DFT results

According to r2SCAN+U, Cs₂TlCuO₂ [C2/c, #15] has a V/N of 27 Å³ per atom. At the r²SCAN level, CdIn₂Sn [P4/mmm, #123] shows a mass density of 7.47 g/cm^3, an E_coh per atom of 2.20 eV atom⁻¹ and an electronic DOS g(E_F) of 0.44 per eV per atom.